Simulation summary

| compound | case | method | remark | charge state with minimum formation energy at the Al$_{0.25}$Ga$_{0.75}$N VBM [e] | stable charge q at the Al$_{0.25}$Ga$_{0.75}$N conduction-band edge Fermi level position [e] |
|---|---|---|---|---|---|
| (V_N + 2H) defect near the interface of Si$_{3}$N$_{4}$ on the polar surfaces of Al$_{0.25}$Ga$_{0.75}$N | interface 1, a-Si$_{3}$N$_{4}$ on the metal face of Al$_{0.25}$Ga$_{0.75}$N(0001), 1.2 Å into the Si$_{3}$N$_{4}$ | HISS | one site in one model; shallow levels aren't counted; the defect moves or rebonds away from this site | 3 | -1 |